{"formula": "clean Ru(0001) surface", "case": "reaction [C4H9S]* + AlMe2(OiPr) → Me* + [C4H9S]AlMe(OiPr) (AlMe2(OiPr) = isopropoxodimethylaluminium) at a full inhibitor layer of butanethiol (bound by BuSH → C4H9S* + ½ H2; 5.7 per nm²), 1.57 nm² cell", "xc": "r²SCAN+rVV10", "remark": "not checked against measurements", "reaction energy from the separated reactants to the separated products [eV]": 1.69}
{"formula": "CH₃Cl* → CH₃* + Cl* on Mo(110)", "xc": "optB88-vdW//rev-vdW-DF2", "remark": "not checked against measurements", "reaction energy relative to isolated adsorbed species, without coadsorbate interactions [eV]": -2.45}